Calculated properties

PdPt3S4 in Fmmm | DFT (LDA) (remark: doubtful: it includes the strain energy of another functional's geometry) | energy of formation -0.52 eV per atom